First-principles data

Task: estimate the PBEsol ΔSCF on r2SCAN+rVV10 geometries result for a surface C atom (bonded to 3 H, and to C of the adsorbate; level with the adsorbate-free surface's top heavy atom) beside reacted CO (turned into C2H3O (with CH3 from the slab, on Si)) on OSiMe3- and OH-terminated amorphous SiO$_{2}$ (2.1 and 2.1 per nm², respectively) (at a coverage of 0.69/nm²) (remark: its lab check passed, but had no case like this; one small patch, and a learned potential made the glass; the surface is metastable, as it has a lower form; other products may be lower).
Answer: BE(C 1s) relative to E$_{vac}$ of the surface prior to adsorption (single-line experimental calibration) 289.62 eV

Task: estimate the r2SCAN on HSE06 geometries result for a substitutional Li impurity at the Ga site next to an O monovacancy (LiGa–VO) in monoclinic gallium(III) oxide (charge +1, spin 1/2, on the Ga site with 4 O at a mean 1.84 Å and the O site with 3 Ga at a mean 1.91 Å, about C1 symmetry, nucleus: O with 3 Ga at 1.86 to 2.01 Å, 2.53 Å from the atom with the most spin).
Answer: ¹⁷O C$_{Q}$ 2.45 MHz and ∫(ρ↑ − ρ↓) dV over the atom's Voronoi cell 0.166 electrons

Task: estimate the harmonic transition-state theory on RPBE//rev-vdW-DF2 result for Ta(CH$_{3}$)$_{3}$Cl$_{2}$* → Ta(CH$_{3}$)$_{2}$Cl$_{2}$* + CH$_{3}$* on H-precovered, Al-terminated Al$_{3}$Ta(110) (17.2 H/nm²) (periodic surface cell of 1.4 square nanometres) (remark: the surface itself rearranges; the layer rearranges into a higher form than its reference, and a lower one may exist; the search may have missed a lower arrangement of the layer; may include a further rebuilding of the surface; any barrier to entering the layer is left out; only an estimate, as no saddle converged; may be too fast, as any rise to the separated fragments isn't counted; DFT didn't follow the whole path).
Answer: base-10 logarithm of the reaction probability per incident gas molecule at 300 °C, if not blocked by the layer -22.4

Q: What does RPBE on rescaled r2SCAN geometries give for P bound to the Ta vacancy in tantalum disilicide (P6$_{2}$22, #180) (P adjacent to 7 Si and 2 Ta, including the cost of creating the Ta vacancy, relative to gas-phase P2 and pure tantalum) (remark: not checked against measurements)?
A: The E$_{sol}$ (no ZPE) is 3.42 eV and the solution energy E$_{sol}$ with r²SCAN ZPE is 3.44 eV.

Task: estimate the transition-state theory on RPBE with r2SCAN+rVV10's prefactor result for a Mg adatom on Cu(110) (remark: the same calculation in r2SCAN+rVV10 missed its lab check on barriers; only a scale, as the barrier is under 3 kT).
Answer: k$_{hop}$ per path along the easiest direction (T = 250 °C) 1.6e+11 s⁻¹ and k$_{hop}$ per path along the easiest direction (T = 400 °C) 3e+11 s⁻¹

Q: What does r2SCAN give for interstitial S (S$_\text{i}$) in ditantalum nitride (P$\bar{3}$1m, #162) (alternative low-energy S site with 6 Ta + 1 N neighbours, host N atoms pushed off their lattice sites, 2.07 Å from the closest ideal Ta site) (remark: rough, from a coarse k-mesh)?
A: The V$_{rel}$ is 13.3 Å3.

Q: What does HSE06 give for a substitutional Li impurity at the Mg site next to a substitutional N impurity at the O site (LiMg–NO) in rocksalt magnesia (charge 0, spin 1, about C2v symmetry, nucleus: Mg with 5 O at 2.03 to 2.12 Å and 1 N at 2.19 Å, 2.19 Å from the atom with the most spin, mean of 4 alike) (remark: the isotropic part lacks core polarization)?
A: The ²⁵Mg A-tensor eigenvalue closest to zero is 0.60 MHz, the ²⁵Mg principal hyperfine coupling constant of intermediate magnitude is 2.18 MHz and the largest-magnitude principal value of the ²⁵Mg hyperfine tensor is 2.18 MHz.

Q: What does LC-ωPBE-D3(BJ)/SMD//B3LYP-D4 give for the aqueous oxidation of the Si-H bond of Si(OH)-H on an edge of a ten-atom cage cut from silicon and capped with H, as on a (100) face (a cluster model of silicon) by H2O2 with HF (3 further explicit waters, etchant at 1 mol/L, its parts already together, multistep oxidation) (remark: this method missed its lab check; the change with temperature is unreliable)?
A: The common logarithm of the transition-state theory (TST) rate per bond per second with 1 molar pre-associated etchant at 80 °C is -5.8.